Simulation summary

r²SCAN predicts that Cs2TlF5 [Immm] has an E_form of -2.50 eV per atom.